Computed values

AgMg2F5 (Cmcm, #63) was studied in DFT-HSE06, where its calculated minimum direct energy gap equals 4.28 eV.